Calculated properties

Formula	Symmetry	System	Theory	Result
TcRuSi	I4mm	spin-orbit: if heavy	DFT-r2SCAN	logarithmic average phonon frequency ω_log in r2SCAN, including any spin-orbit correction 20.9 meV; intrinsic London penetration depth from r²SCAN, with any correction for spin-orbit coupling 41 nm; r2SCAN superconducting coherence length in the clean limit, including any spin-orbit correction 64 nm; spread of the SC gap Δ(k) over the FS (r2SCAN, incl. any SOC correction) 55 %; λ × mean-squared phonon energy from r2SCAN (SOC correction included, if any) 391 meV²
tetragonal Mo₄TcSiB₂	I4/mcm	spin-orbit: if heavy	DFT-r2SCAN	logarithmic average phonon frequency ω_log in r2SCAN, including any spin-orbit correction 19.8 meV; intrinsic London penetration depth from r²SCAN, with any correction for spin-orbit coupling 63 nm; r2SCAN superconducting coherence length in the clean limit, including any spin-orbit correction 15 nm; spread of the SC gap Δ(k) over the FS (r2SCAN, incl. any SOC correction) 21 %; λ × mean-squared phonon energy from r2SCAN (SOC correction included, if any) 684 meV²
Ca3YCuSi7	P-6m2	spin-orbit: if heavy	DFT-r2SCAN	logarithmic average phonon frequency ω_log in r2SCAN, including any spin-orbit correction 19.8 meV; intrinsic London penetration depth from r²SCAN, with any correction for spin-orbit coupling 75 nm; r2SCAN superconducting coherence length in the clean limit, including any spin-orbit correction 75 nm; spread of the SC gap Δ(k) over the FS (r2SCAN, incl. any SOC correction) 28 %; λ × mean-squared phonon energy from r2SCAN (SOC correction included, if any) 510 meV²
tetragonal ZrNbN	P4/nmm	spin-orbit: if heavy	DFT-r2SCAN	logarithmic average phonon frequency ω_log in r2SCAN, including any spin-orbit correction 24.6 meV; intrinsic London penetration depth from r²SCAN, with any correction for spin-orbit coupling 50 nm; r2SCAN superconducting coherence length in the clean limit, including any spin-orbit correction 263 nm; spread of the SC gap Δ(k) over the FS (r2SCAN, incl. any SOC correction) 164 %; λ × mean-squared phonon energy from r2SCAN (SOC correction included, if any) 540 meV²
Rh2B	Pbcn	spin-orbit: if heavy	DFT-r2SCAN	logarithmic average phonon frequency ω_log in r2SCAN, including any spin-orbit correction 14.7 meV; intrinsic London penetration depth from r²SCAN, with any correction for spin-orbit coupling 60 nm; r2SCAN superconducting coherence length in the clean limit, including any spin-orbit correction 730 nm; λ × mean-squared phonon energy from r2SCAN (SOC correction included, if any) 263 meV²
Sc3AlO	Pm-3m	spin-orbit: if heavy	DFT-r2SCAN	logarithmic average phonon frequency ω_log in r2SCAN, including any spin-orbit correction 25.3 meV; intrinsic London penetration depth from r²SCAN, with any correction for spin-orbit coupling 63 nm; r2SCAN superconducting coherence length in the clean limit, including any spin-orbit correction 693 nm; λ × mean-squared phonon energy from r2SCAN (SOC correction included, if any) 368 meV²; Bc(0 K) 6 mT
CaZr2MoIn2	P4/mmm	spin-orbit: if heavy	DFT-r2SCAN	logarithmic average phonon frequency ω_log in r2SCAN, including any spin-orbit correction 11.7 meV; intrinsic London penetration depth from r²SCAN, with any correction for spin-orbit coupling 70 nm; r2SCAN superconducting coherence length in the clean limit, including any spin-orbit correction 298 nm; spread of the SC gap Δ(k) over the FS (r2SCAN, incl. any SOC correction) 95 %; λ × mean-squared phonon energy from r2SCAN (SOC correction included, if any) 117 meV²; Bc(0 K) 13 mT
CaC7	Cmmm	spin-orbit: if heavy	DFT-r2SCAN	logarithmic average phonon frequency ω_log in r2SCAN, including any spin-orbit correction 26.8 meV; intrinsic London penetration depth from r²SCAN, with any correction for spin-orbit coupling 52 nm; r2SCAN superconducting coherence length in the clean limit, including any spin-orbit correction 27 nm; spread of the SC gap Δ(k) over the FS (r2SCAN, incl. any SOC correction) 67 %; λ × mean-squared phonon energy from r2SCAN (SOC correction included, if any) 5128 meV²
YMg5Zr4	Cmmm	spin-orbit: if heavy	DFT-r2SCAN	logarithmic average phonon frequency ω_log in r2SCAN, including any spin-orbit correction 12.4 meV; intrinsic London penetration depth from r²SCAN, with any correction for spin-orbit coupling 77 nm; r2SCAN superconducting coherence length in the clean limit, including any spin-orbit correction 167 nm; spread of the SC gap Δ(k) over the FS (r2SCAN, incl. any SOC correction) 59 %; λ × mean-squared phonon energy from r2SCAN (SOC correction included, if any) 151 meV²
tetragonal LiZn₂GeO₄	I4̄2m	spin-orbit: if heavy	DFT-r2SCAN	logarithmic average phonon frequency ω_log in r2SCAN, including any spin-orbit correction 29.9 meV; intrinsic London penetration depth from r²SCAN, with any correction for spin-orbit coupling 74 nm; r2SCAN superconducting coherence length in the clean limit, including any spin-orbit correction 65 nm; spread of the SC gap Δ(k) over the FS (r2SCAN, incl. any SOC correction) 14 %; λ × mean-squared phonon energy from r2SCAN (SOC correction included, if any) 858 meV²
tetragonal Zr₄Tc	I4/m	spin-orbit: if heavy	DFT-r2SCAN	logarithmic average phonon frequency ω_log in r2SCAN, including any spin-orbit correction 14.7 meV; intrinsic London penetration depth from r²SCAN, with any correction for spin-orbit coupling 64 nm; ξ_clean 66 nm; spread of the SC gap Δ(k) over the FS (r2SCAN, incl. any SOC correction) 36 %; λ × mean-squared phonon energy from r2SCAN (SOC correction included, if any) 189 meV²
monoclinic LiSc₂O₃	C2/m	spin-orbit: if heavy	DFT-r2SCAN	logarithmic average phonon frequency ω_log in r2SCAN, including any spin-orbit correction 30.5 meV; intrinsic London penetration depth from r²SCAN, with any correction for spin-orbit coupling 64 nm; r2SCAN superconducting coherence length in the clean limit, including any spin-orbit correction 25 nm; spread of the SC gap Δ(k) over the FS (r2SCAN, incl. any SOC correction) 33 %; λ × mean-squared phonon energy from r2SCAN (SOC correction included, if any) 1022 meV²
trigonal Co₂NiGe₆	P3̄m1	spin-orbit: if heavy	DFT-r2SCAN	logarithmic average phonon frequency ω_log in r2SCAN, including any spin-orbit correction 17.3 meV; intrinsic London penetration depth from r²SCAN, with any correction for spin-orbit coupling 44 nm; r2SCAN superconducting coherence length in the clean limit, including any spin-orbit correction 4894 nm; λ × mean-squared phonon energy from r2SCAN (SOC correction included, if any) 153 meV²
tetragonal VTc₂Si	P4/mmm	spin-orbit: if heavy	DFT-r2SCAN	logarithmic average phonon frequency ω_log in r2SCAN, including any spin-orbit correction 22.4 meV; intrinsic London penetration depth from r²SCAN, with any correction for spin-orbit coupling 47 nm; r2SCAN superconducting coherence length in the clean limit, including any spin-orbit correction 301 nm; spread of the SC gap Δ(k) over the FS (r2SCAN, incl. any SOC correction) 45 %; λ × mean-squared phonon energy from r2SCAN (SOC correction included, if any) 300 meV²
Nb3S4	P63/m	spin-orbit: if heavy	DFT-r2SCAN	logarithmic average phonon frequency ω_log in r2SCAN, including any spin-orbit correction 18.9 meV; intrinsic London penetration depth from r²SCAN, with any correction for spin-orbit coupling 157 nm; r2SCAN superconducting coherence length in the clean limit, including any spin-orbit correction 18 nm; spread of the SC gap Δ(k) over the FS (r2SCAN, incl. any SOC correction) 59 %; λ × mean-squared phonon energy from r2SCAN (SOC correction included, if any) 446 meV²
orthorhombic Ti₃Ru₂RhSiP₂	Amm2	spin-orbit: if heavy	DFT-r2SCAN	logarithmic average phonon frequency ω_log in r2SCAN, including any spin-orbit correction 17.6 meV; intrinsic London penetration depth from r²SCAN, with any correction for spin-orbit coupling 107 nm; r2SCAN superconducting coherence length in the clean limit, including any spin-orbit correction 43 nm; spread of the SC gap Δ(k) over the FS (r2SCAN, incl. any SOC correction) 45 %; λ × mean-squared phonon energy from r2SCAN (SOC correction included, if any) 320 meV²